Simulation summary

With rVV10, we obtain for Li<sub>2</sub>ReCl<sub>6</sub> [R-3, No. 148] a bulk modulus B of 20 GPa.
With r2SCAN, we obtain for CuO [P42/mmc] a ρλ perpendicular to the c-axis of 16.16 10⁻¹⁶ Ω m² and a ρλ along the c-axis of 8.053 10⁻¹⁶ Ω m².